formula; symmetry; case; method; remark; result
ordered Sc3PTe1.5S0.5; P-1, triclinic; Se replacing P, 1 of 6 replaced; DFT (LDA); doubtful: it includes the strain energy of another functional's geometry; substitution energy E_sub -0.13 eV
ordered Hf0.5Zr0.5Au; P4mm, tetragonal; -; DFT-HSE06; -; calculated electronic band gap 0.00 eV
RhWV2; P4/mmm, tetragonal; (110)-oriented surface, slab thickness = 4.3 Å; vdW-DF2; -; electronic DOS in a window of about ±0.2 eV centered on the Fermi energy 1.106 states/eV per atom
ZrSn2S2Se4; -; P substituting for Se (site 4 of 4) in a sheet, 1 in 12; DFT-PBEsol; doubtful; workfunction 6.00 eV